Task: estimate the DFT-r2SCAN result for PaNaF6 (P42/m).
Answer: heat of formation -3.78 eV per atom